- tantalum arsenide (TaAs) in I4$_1$md, at 8 gigapascals: PET-OMAD-S (machine-learned potential) volume 16.4 Å³/atom
- Sn$_7$C in Pmm2: PBEsol (remark: without LO-TO splitting) highest zone-center phonon frequency 491 cm-1
- Li$_4$SrAs$_2$ in R-3m, cell parameters taken from Li$_4$SrP$_2$: r2SCAN+D3(BJ) calculated band gap 1.16 eV
- Mg$_2$AuAg in I-4m2: OFR2 volume 17.2 Å³/atom